First-principles data

optB88-vdW//rev-vdW-DF2 predicts that the reaction BBB* → B2* + B* on Al-terminated Al3Ta(110) (remark: the same calculation in rev-vdW-DF2 missed its lab check) has an activation energy (E_a) relative to the adsorbed reactant state of 1.65 eV.

RPBE//rev-vdW-DF2 predicts that cleavage of bromine from surface-bound SiBrN(CH3)2, with SiN(CH3)2 and Br both staying adsorbed, on NbSi2(10-12) terminated by silicon has an activation energy (E_a) relative to the adsorbed reactant state of 0.47 eV.

optB88-vdW//rev-vdW-DF2 predicts that the reaction CH3NCH2* → CH3NCH* + H* on Al/Ir-terminated IrAl(110) (remark: the same calculation in rev-vdW-DF2 missed its lab check; the saddle has no imaginary mode on a rigid slab) has an activation energy (E_a) relative to the adsorbed reactant state of 0.61 eV and an apparent activation barrier, referenced to the gas-phase reactant of -1.00 eV.

r²SCAN+rVV10//rev-vdW-DF2 predicts that *CHNH → *CNH + *H on the Al/Rh-terminated RhAl(110) facet (remark: the same calculation in rev-vdW-DF2 missed its lab check) has an activation energy (E_a) relative to the adsorbed reactant state of 1.25 eV.